Computed values

ScHf2Zr4Ti [P4/mmm], Pb(Ti), 1 in 4 by PBEsol => unit-cell parameter a 4.425 Å, c-axis lattice parameter 8.838 Å, ⟨d_NN⟩ (dopant site, 12-fold coordination) 3.144 Å, volume change per atom 1.197 %
bcc Fe [Im-3m], Pd(Fe), 6.25% Pd by r²SCAN => unit-cell parameter a 2.887 Å, ⟨d_NN⟩ (dopant site, 8-fold coordination) 2.545 Å, volume change per atom 2.082 %
Ta2NbSb [P42/mmc], Ti(Nb), 1 in 8 by r²SCAN => unit-cell parameter a 5.285 Å, c-axis lattice parameter 5.241 Å, ⟨d_NN⟩ (dopant site, 14-fold coordination) 3.058 Å, volume change per atom -0.174 %
BaCaPb [Pnma], Bi(Pb), 1 in 8 by r²SCAN => unit-cell parameter a 8.892 Å, lattice constant b 5.357 Å, c-axis lattice parameter 9.780 Å, ⟨d_NN⟩ (dopant site, 9-fold coordination) 3.617 Å, volume change per atom -0.154 %